DFT results

Q: What does r2SCAN+rVV10 with HSE06 band edges give for LiF (100) [Fm-3m] grown on Ar (100) [Fm-3m]?
A: The valence offset (film less substrate) is 1.52 eV and the conduction offset (film less substrate) is 2.96 eV.

Q: What does r2SCAN+rVV10 with HSE06 band edges give for ZnF<sub>2</sub> (110) [P4<sub>2</sub>/mnm] grown on NiCl<sub>2</sub> (0001) [R-3m]?
A: The valence offset (film less substrate) is -2.29 eV and the conduction offset (film less substrate) is -0.369 eV.

Task: estimate the r2SCAN+rVV10 with HSE06 band edges result for SnF<sub>4</sub> (001) [I4/mmm] grown on InP (100) [F-43m].
Answer: valence offset (film less substrate) -4.26 eV and conduction offset (film less substrate) -0.0986 eV

Q: What does r2SCAN+rVV10 with HSE06 band edges give for MgF<sub>2</sub> (100) [P4<sub>2</sub>/mnm] grown on PtO<sub>2</sub> (100) [Pnnm], coincidence cell 2?
A: The valence offset (film less substrate) is -3.65 eV and the conduction offset (film less substrate) is 3.87 eV.

Task: estimate the r2SCAN+rVV10 with HSE06 band edges result for Pnnm RuSb2(010) on P21212 As2SO6(001).
Answer: valence offset (film less substrate) 2.47 eV and conduction offset (film less substrate) -2.73 eV

Task: estimate the r2SCAN+rVV10 with HSE06 band edges result for YAlO<sub>3</sub> (110) [Pnma] grown on MgTiO<sub>3</sub> (0001) [R-3], coincidence cell 3.
Answer: valence offset (film less substrate) -0.348 eV and conduction offset (film less substrate) 1.74 eV

Task: estimate the r2SCAN+rVV10 with HSE06 band edges result for Pnma YFeO3(100) on F-43m ZnS(110).
Answer: valence offset (film less substrate) -1.33 eV and conduction offset (film less substrate) -1.11 eV

Q: What does r2SCAN+rVV10 with HSE06 band edges give for BN (0001) [P6<sub>3</sub>/mmc] grown on AlSb (111)B [F-43m], coincidence cell 2?
A: The valence offset (film less substrate) is -3.25 eV and the conduction offset (film less substrate) is 0.712 eV.

Task: estimate the r2SCAN+rVV10 with HSE06 band edges result for Al<sub>2</sub>O<sub>3</sub> (01-12) [R-3c] grown on RbO (011) [Immm], coincidence cell 2.
Answer: valence offset (film less substrate) -4.96 eV and conduction offset (film less substrate) -0.259 eV

Q: What does r2SCAN+rVV10 with HSE06 band edges give for YAlO<sub>3</sub> (001) [Pnma] grown on La<sub>2</sub>Hf<sub>2</sub>O<sub>7</sub> (110) [Fd-3m]?
A: The valence offset (film less substrate) is -0.201 eV and the conduction offset (film less substrate) is 1.25 eV.

Task: estimate the r2SCAN+rVV10 with HSE06 band edges result for Cu<sub>2</sub>CdGeSe<sub>4</sub> (001) [I-42m] grown on ScF<sub>3</sub> (100) [Pm-3m].
Answer: valence offset (film less substrate) 6.48 eV and conduction offset (film less substrate) -1.49 eV

Q: What does r2SCAN+rVV10 with HSE06 band edges give for KCl (100) [Fm-3m] grown on PdS (001) [P4<sub>2</sub>/m]?
A: The valence offset (film less substrate) is -2.37 eV and the conduction offset (film less substrate) is 3.35 eV.

Task: estimate the r2SCAN+rVV10 with HSE06 band edges result for F-43m ZnTe(110) on Immm CsS(101), fit 2.
Answer: valence offset (film less substrate) -1.35 eV and conduction offset (film less substrate) -2.02 eV

Task: estimate the r2SCAN+rVV10 with HSE06 band edges result for Cu<sub>3</sub>TaSe<sub>4</sub> (100) [P-43m] grown on SrBi<sub>2</sub>Ta<sub>2</sub>O<sub>9</sub> (100) [Cmc2<sub>1</sub>].
Answer: valence offset (film less substrate) 2.77 eV and conduction offset (film less substrate) 1.43 eV

Q: What does r2SCAN+rVV10 with HSE06 band edges give for ZrO<sub>2</sub> (001) [P4<sub>2</sub>/nmc] grown on LuNbO<sub>4</sub> (010) [C2/c]?
A: The valence offset (film less substrate) is -0.0366 eV and the conduction offset (film less substrate) is 0.453 eV.

Task: estimate the r2SCAN+rVV10 with HSE06 band edges result for GaSb (110) [F-43m] grown on Mg<sub>2</sub>Sn (111) [Fm-3m].
Answer: valence offset (film less substrate) -0.0700 eV and conduction offset (film less substrate) 0.503 eV

Task: estimate the r2SCAN+rVV10 with HSE06 band edges result for SrF<sub>2</sub> (111) [Fm-3m] grown on HfS<sub>2</sub> (0001) [P-3m1], coincidence cell 2.
Answer: valence offset (film less substrate) -2.62 eV and conduction offset (film less substrate) 4.61 eV

Task: estimate the r2SCAN+rVV10 with HSE06 band edges result for SrTiO<sub>3</sub> (110) [Pm-3m] grown on CaSnO<sub>3</sub> (10-14) [R-3].
Answer: valence offset (film less substrate) 0.490 eV and conduction offset (film less substrate) -0.978 eV

Task: estimate the r2SCAN+rVV10 with HSE06 band edges result for SrO (100) [Fm-3m] grown on CdCN<sub>2</sub> (01-12) [R-3m].
Answer: valence offset (film less substrate) -0.298 eV and conduction offset (film less substrate) 0.880 eV

Q: What does r2SCAN+rVV10 with HSE06 band edges give for CdS (100) [F-43m] grown on ZnIn<sub>2</sub>Se<sub>4</sub> (100) [I-4]?
A: The valence offset (film less substrate) is -0.512 eV and the conduction offset (film less substrate) is -0.218 eV.

Q: What does r2SCAN+rVV10 with HSE06 band edges give for ZrO<sub>2</sub> (100) [P4<sub>2</sub>/nmc] grown on AlN (11-20) [P6<sub>3</sub>mc]?
A: The valence offset (film less substrate) is -1.68 eV and the conduction offset (film less substrate) is -1.63 eV.

Task: estimate the r2SCAN+rVV10 with HSE06 band edges result for GaN (10-10) [P6<sub>3</sub>mc] grown on FeP<sub>2</sub> (010) [Pnnm].
Answer: valence offset (film less substrate) -1.21 eV and conduction offset (film less substrate) 0.372 eV

Q: What does r2SCAN+rVV10 with HSE06 band edges give for Si (111) [Fd-3m] grown on RbHoO<sub>2</sub> (0001) [R-3m], coincidence cell 2 (remark: 4f levels left out)?
A: The valence offset (film less substrate) is 0.154 eV and the conduction offset (film less substrate) is -3.79 eV.

Q: What does r2SCAN+rVV10 with HSE06 band edges give for La<sub>2</sub>O<sub>3</sub> (0001) [P-3m1] grown on KHoS<sub>2</sub> (0001) [R-3m] (remark: 4f levels left out)?
A: The valence offset (film less substrate) is -2.71 eV and the conduction offset (film less substrate) is -0.611 eV.